DFT results

hexagonal Pd2Ga3 in P63/mmc, #194
functional: r2SCAN
average volume per atom: 17.0 Å^3/atom